[DFT (r2SCAN)] Ca3 Mg1 O4 (P-43m), using the MgCd3O4 cell parameters: average nearest-neighbor distance = 2.061 Å, avg. NN distance at the Ca site (4 neighbors) = 2.196 Å
[DFT (r2SCAN)] Ti2 W1 (I4/mmm), -1.5% isotropic strain within the (001) plane: lowest zone-centre optic mode frequency (negative when imaginary) = 176.1 cm⁻¹